Computed values

Calculations on AlHgCuS3 (Pmm2, #25) with r²SCAN yield an average electron effective mass of 0.16 m_0.

With r²SCAN, we obtain for ZnGeSiO5 (C2/c, #15) an average electron effective mass of 0.36 m_0.

Calculations on double perovskite Ba2YSbO6 (Fm-3m) with r²SCAN yield an average electron effective mass of 0.44 m_0.

Calculations on AlHSe (P3m1, #156) with HSE06 with spin-orbit coupling where it matters yield an average electron effective mass of 0.45 m_0.

Calculations on Ca3GeTe4 (R3m, #160) with r²SCAN yield an average electron effective mass of 0.33 m_0.

Calculations on InYSb2O8 (P2/c, #13) with r²SCAN yield an average electron effective mass of 0.32 m_0.

With r²SCAN, we obtain for antifluorite Rb2O an average electron effective mass of 0.37 m_0.

Calculations on hexagonal ZnSe with r²SCAN yield an average electron effective mass of 0.13 m_0. In the lab, ZnSe (cubic, F-43m) shows an electron mass of 0.17 m_e.

Calculations on BaSn2SeI4 (I4/mcm) with r²SCAN+rVV10 yield an average electron effective mass of 0.28 m_0.

Calculations on MoTeSe (P63mc) with r²SCAN yield an average electron effective mass of 0.48 m_0.

Calculations on GaCuGe2P4 (I-4, #82) with r²SCAN yield an average electron effective mass of 0.22 m_0.

With r²SCAN, we obtain for SnS (P21/m, #11) an average electron effective mass of 0.19 m_0. Measurements on SnS (Pnma) find an electron mass of 0.45 m_e (density-of-states, approximate).

Calculations on Ga2BeO4 (P21/m, #11) with r²SCAN yield an average electron effective mass of 0.38 m_0.

Calculations on stannite ZnCu2SiTe4 (I-42m, #121) with r²SCAN yield an average electron effective mass of 0.23 m_0.

Calculations on MoHg2O4 (P2/c, #13) with r²SCAN+D4 yield an average electron effective mass of 0.77 m_0.

Calculations on VTe4I (P-1, #2) with r²SCAN+D4 yield an average electron effective mass of 1.05 m_0.